H2O on EtCp-precovered Ir(111) (1.9 EtCp/nm²), 1.61 nm² cell by optB88-vdW//rev-vdW-DF2 (remark: the same calculation in rev-vdW-DF2 missed its lab check on clean surfaces; the clean surface's cell may differ in width; it binds differently on the clean surface) => change in adsorbate binding energy from the clean surface (positive = weakened, negative = strengthened) -0.02 eV
MoO2(acac)2 adsorbed on Mo(110) precovered with 9.1 O per nm², 1.75 nm² cell, acac: acetylacetonate by rev-vdW-DF2 (remark: this method missed its lab check on clean surfaces; an adsorbed state may be short-lived) => change in adsorbate binding energy from the clean surface (positive = weakened, negative = strengthened) 0.89 eV